Calculations on the Mo-S complex formed by replacing two Cu atoms with one Mo and one S in cubic Cu (copper) in Fm-3m (108-site cell, d_pair = 2.38 Å, site-to-site distance 2.53 Å, 4 host neighbors in common) with r2SCAN meta-GGA yield a minimum S-Cu distance of 2.49 Å and a displacement of S from the ideal lattice site of 0.08 Å.